{"formula": "Si3N4-covered Si(001)", "case": "Si atom (bonded to 1 N at 1.63 Å, 1 H at 1.83 Å and 2 Si at 2.41 to 2.48 Å; bonded to the added H; 0.6 Å into the Si from the interface) at interstitial H (charge +1; 2.2 Å into the Si from the interface) in a stack", "xc": "r²SCAN ΔSCF on HSE06 geometries", "remark": "atoms' shifts narrowly missed their lab check; one small model of the interface; the frozen core made Si's shifts 12% too large in test molecules", "ΔE_B(Si 2p) referenced to the mean E_B inside the Si without the defect [eV]": 1.34}
{"formula": "4H-SiC", "sg": "P63mc", "case": "nitrogen at an interstitial site adjacent to sulfur incorporated on the carbon sublattice, 4H polytype, charge -1, on the C site with 4 Si at 1.88 to 1.90 Å, atom: Si with 1 N at 1.76 Å, 3 C at 1.89 to 1.96 Å and 1 S at 2.27 Å, 1.8 Å from the defect", "xc": "HSE06 ΔSCF on r²SCAN geometries", "remark": "such values missed their lab check; the frozen core may make Si's shifts 10 to 20% too large", "silicon 2p core-electron binding energy minus its value at the same site in the defect-free lattice [eV]": -0.37, "Si 2p core-level binding energy shift relative to the average over Si sites in the perfect crystal [eV]": -0.38}
{"formula": "La-doped HfO2/SiO2 on Si(001)", "case": "Si atom (bonded to 1 P at 2.33 Å and 3 Si at 2.35 to 2.37 Å; bonded to the added P; 1.8 Å into the Si from the Si/SiO2 interface at the channel's lower face) at a Si dangling bond (backed by two Si and one O) with P in place of the Si (charge 0; 0.3 Å into the Si from the Si/SiO2 interface at the channel's lower face) in a stack", "xc": "PBEsol ΔSCF on HSE06 geometries", "remark": "atoms' shifts narrowly missed their lab check; one small model of the interface; the frozen core made Si's shifts 12% too large in test molecules", "Si 2p chemical shift relative to the same atom in the absence of the defect [eV]": 0.23, "initial-state contribution to the Si 2p core-level shift relative to the same atom without the defect [eV]": 0.28, "final-state term of ΔE_B(Si 2p) relative to the same atom in the defect-free model [eV]": -0.05}
{"formula": "Si3N4/Al0.25Ga0.75N system (polar Al0.25Ga0.75N orientations)", "case": "Si atom (bonded to 4 N at 1.71 to 1.78 Å; 3.4 Å from the defect's centre; 3.2 Å into the amorphous Si3N4 from the interface at the N face (000-1) of Al0.25Ga0.75N) at an N vacancy (charge +3; 4.0 Å into the amorphous Si3N4 from the interface at the N face (000-1) of Al0.25Ga0.75N) in a stack", "xc": "r²SCAN ΔSCF on HSE06 geometries", "remark": "atoms' shifts narrowly missed their lab check; one small model of the interface; the frozen core made Si's shifts 12% too large in test molecules", "Si 2p chemical shift relative to the same atom in the absence of the defect [eV]": 1.69}
{"formula": "amorphous SiO2 on amorphous InGaZnO4 (model 2)", "case": "Si atom (bonded to 4 O at 1.58 to 1.79 Å; 5.2 Å from the defect's centre; 4.5 Å into the amorphous SiO2 from the interface) at an O vacancy with added 2 H (charge +4; 0.2 Å into the amorphous SiO2 from the interface) in a stack", "xc": "PBEsol ΔSCF on HSE06 geometries", "remark": "atoms' shifts narrowly missed their lab check; one small model of the interface; atoms move off their sites; the passivant doesn't stay bonded at the defect; the frozen core made Si's shifts 12% too large in test molecules", "Si 2p chemical shift relative to the same atom in the absence of the defect [eV]": 3.18, "initial-state contribution to the Si 2p core-level shift relative to the same atom without the defect [eV]": 3.21, "final-state term of ΔE_B(Si 2p) relative to the same atom in the defect-free model [eV]": -0.03}
{"formula": "monoclinic HfO2(001) on amorphous SiO2", "case": "Si atom (bonded to 4 O at 1.58 to 1.80 Å; 3.1 Å from the defect's centre; 3.8 Å into the amorphous SiO2 from the interface) at an O vacancy (charge +2; 2.0 Å into the amorphous SiO2 from the interface) in a stack", "xc": "HSE06 ΔSCF", "remark": "atoms' shifts narrowly missed their lab check; one small model of the interface; atoms move off their sites; the frozen core made Si's shifts 12% too large in test molecules", "Si 2p chemical shift relative to the same atom in the absence of the defect [eV]": 1.94}
{"formula": "film of SiO2 on (001) Si0.75Ge0.25 fully strained to Si", "case": "Si atom (bonded to 4 Si at 2.34 to 2.63 Å; 2.1 Å from the defect's centre; 3.5 Å into the Si0.75Ge0.25 from the interface) at a Ge vacancy (charge 0; 2.1 Å into the Si0.75Ge0.25 from the interface) in a stack", "xc": "r²SCAN ΔSCF on HSE06 geometries", "remark": "atoms' shifts narrowly missed their lab check; one small model of the interface; the alloy is an ordered stand-in; the frozen core made Si's shifts 12% too large in test molecules", "shift in the silicon 2p core-electron binding energy from its mean inside the pristine Si0.75Ge0.25 [eV]": -0.45}
{"formula": "Hf0.5Zr0.5O2/SiO2 on Si(001)", "case": "Si atom (bonded to 3 Si at 2.39 to 2.44 Å; 0.0 Å from the defect's centre; 0.2 Å into the Si from the Si/SiO2 interface at the channel's upper face) at a Si dangling bond (backed by three Si) (charge -1; 0.2 Å into the Si from the Si/SiO2 interface at the channel's upper face) in a stack", "xc": "HSE06 ΔSCF", "remark": "atoms' shifts narrowly missed their lab check; one small model of the interface; the frozen core made Si's shifts 12% too large in test molecules", "Si 2p chemical shift relative to the same atom in the absence of the defect [eV]": -1.50}